Computed values

We ran LAK on r2SCAN geometries on an O atom (bonded to 4 In; 2.93 Å from the defect) at an O vacancy with one H 3.8 Å away (charge -1; as H on metal; the missing O was bonded to 3 In; the metals nearest to the vacant site are In at 1.8 Å, In at 1.9 Å, In at 2.2 Å, In at 3.5 Å and In at 3.5 Å) in a-In2O3 (remark: such values missed their lab check; a learned potential made the glass; it may ionize in a larger cell; metals trap two of the electrons, and in HSE06 such forms are almost never as stable as charge +1) and found that its quadrupole coupling C_Q of ¹⁷O is -1.05 MHz. When an O atom (neighbours Zn at 1.92 Å (which has 4 O), Zn at 1.96 Å (4 O), Zn at 2.08 Å (3 O), In at 2.16 Å (6 O); 2.92 Å from the defect) at an O vacancy holding one H (charge -1; as H on metal; the missing O was bonded to 1 In, 1 Ga and 2 Zn; nearest metals Ga at 1.5 Å, Zn at 1.9 Å, In at 2.0 Å, Zn at 2.7 Å and Zn at 2.8 Å) in amorphous phase of In-Ga-Zn-O with 5:1:6 cation stoichiometry is calculated with r2SCAN (remark: such values missed their lab check; a learned potential made the glass; it may ionize in a larger cell; metals trap two of the electrons, and in HSE06 such forms are almost never as stable as charge +1), the quadrupole coupling C_Q of ¹⁷O is -1.93 MHz and the field-gradient asymmetry η is 0.73. When an O atom (bonded to 4 In; 3.54 Å from the defect) at interstitial H (charge +1; as a hydroxyl; nearest metals Ga at 2.4 Å, In at 2.6 Å, In at 2.6 Å, In at 2.7 Å and In at 2.9 Å) in amorphous In-Ga-O with In:Ga = 1:1 is calculated with HSE06 on r2SCAN geometries (remark: such values missed their lab check; a learned potential made the glass), the quadrupole coupling C_Q of ¹⁷O is 1.60 MHz. We ran r2SCAN on an O atom (bonded to 2 Ga and 1 Zn; 3.83 Å from the defect) at interstitial H (charge -1; as H on metal; nearest metals Zn at 1.6 Å, Zn at 1.8 Å, Ga at 3.1 Å, Ga at 3.1 Å and Zn at 3.3 Å) in amorphous Ga-Zn-O with Ga:Zn = 1:1 (remark: such values missed their lab check; a learned potential made the glass; usually not the lowest form at this charge) and found that its quadrupole coupling C_Q of ¹⁷O is 5.40 MHz and its field-gradient asymmetry η is 0.73. When an O atom (bonded to 3 In and 1 Ga; to 2 In and 1 Ga without the defect; 3.96 Å from the defect) at interstitial H (charge -1; as a hydroxyl; nearest metals Ga at 2.3 Å, Ga at 2.5 Å, In at 2.6 Å, In at 3.1 Å and In at 3.2 Å) in amorphous In-Ga-Zn oxide (In:Ga:Zn = 3:2:1) is calculated with r2SCAN (remark: such values missed their lab check; a learned potential made the glass; metals trap two of the electrons, and in HSE06 such forms are almost never as stable as charge +1; includes a lasting rearrangement of the glass), the quadrupole coupling C_Q of ¹⁷O is -2.02 MHz and the field-gradient asymmetry η is 0.86. When an O atom (bonded to 4 In; 3.13 Å from the defect) at interstitial H (charge -1; as H on metal; nearest metals In at 1.8 Å, In at 1.9 Å, In at 2.9 Å, In at 3.2 Å and In at 3.3 Å) in amorphous In-Ga-O with In:Ga = 3:1 is calculated with LAK on r2SCAN geometries (remark: such values missed their lab check; a learned potential made the glass; usually not the lowest form at this charge), the quadrupole coupling C_Q of ¹⁷O is 2.90 MHz. When an O atom (bonded to 1 In and 3 Zn; 3.89 Å from the defect) at interstitial H (charge +1; as a hydroxyl; nearest metals Zn at 2.3 Å, Zn at 2.4 Å, In at 2.5 Å, Zn at 2.5 Å and Zn at 2.6 Å) in amorphous In-Zn-O with In:Zn = 1:2 is calculated with r2SCAN (remark: such values missed their lab check; a learned potential made the glass), the quadrupole coupling C_Q of ¹⁷O is -3.09 MHz and the field-gradient asymmetry η is 0.64. When an O atom (bonded to 4 Zn at 1.94 to 2.04 Å) in amorphous In-Zn-O with In:Zn = 1:3 (defect-free, quenched sample 7) is calculated with r2SCAN (remark: such values missed their lab check; a learned potential made the glass), the quadrupole coupling C_Q of ¹⁷O is -1.63 MHz and the field-gradient asymmetry η is 0.85.